First-principles data

compound & symmetry & case & method & remark & energy of formation [eV] \\
\hline
RuPtO4 & Cmmm, No. 65 & neutral oxygen vacancy (V(O)) (next to 1 Pt and 2 Ru), pure-element reservoirs, 24-atom supercell & MACE-MPA-0 (machine-learned potential) & - & 2.75 \\
α-Si3N4 & P31c, No. 159 & neutral silicon interstitial (Si(i)), supercell size: 28 atoms, chemical potential limit: N-rich & BLYP & doubtful: it includes the strain energy of another functional's geometry & 9.01 \\